Calculated properties

When a Zn atom (bonded to 4 O; 2.60 Å from the defect) at interstitial H (charge +1; as a hydroxyl; nearest metals Ga at 2.4 Å, Zn at 2.6 Å, Ga at 2.6 Å, Ga at 3.1 Å and Zn at 3.1 Å) in glassy InGaZnO<sub>4</sub> is calculated with HSE06 on r2SCAN geometries (remark: such values missed their lab check; a learned potential made the glass), the ⁶⁷Zn quadrupolar coupling constant C_Q is 23.4 MHz.